DFT results

Compound & Symmetry & Functional & Intrinsic resistivity at 300 K [μΩ cm] & lab value \\
\hline
Y-Ni-Ga compound YNiGa$_4$ & Cmcm, orthorhombic & r²SCAN & 22 & - \\
Mg2Pt4Si & I4/mmm & r²SCAN & 6 & - \\
AlB2-type titanium diboride & - & r²SCAN & 7 & resistivity = 6.6 μΩ cm (single crystal, 298 K) \\
cubic perovskite BaNbO3 & Pm-3m & r²SCAN & 10 & - \\
ordered Mg$_{0.4}$Zn$_{0.6}$Pd & P4/mmm, tetragonal & r²SCAN & 5 & - \\
ZrRuAs & P-62m & r²SCAN & 233 & - \\
h-ScRuSi & - & r²SCAN & 89 & - \\
Y-Hg compound YHg & Pm$\bar{3}$m, cubic & r²SCAN & 32 & - \\
calcium aluminum nitride (Ca$_3$AlN) & Pm$\bar{3}$m, cubic & r²SCAN & 28 & - \\
Sr-Pd-Zn compound SrPd$_2$Zn$_3$ & P6/mmm, hexagonal & GGA-PBEsol & 11 & - \\
La-Pt-Cd compound LaPtCd$_2$ & Cmcm, orthorhombic & GGA-PBEsol & 28 & - \\
Ta-W-Ir compound Ta$_3$W$_2$Ir & P$\bar{3}$m1, trigonal & GGA-PBEsol & 13 & - \\
magnesium copper cadmium antimonide (MgCu$_2$CdSb$_2$) & P$\bar{4}$m2, tetragonal & r²SCAN & 21 & - \\
yttrium indium nitride (Y$_3$InN) & Pm$\bar{3}$m, cubic & r²SCAN & 25 & - \\
holmium copper gallium silicide (Ho$_2$Cu$_2$GaSi) & P3m1, trigonal & r²SCAN & 48 & - \\
zeta-phase Ta$_4$C$_3$ & - & GGA-PBEsol & 22 & TaC0.75 (alloy, γ, Fm-3m): resistivity = 110.8 μΩ cm \\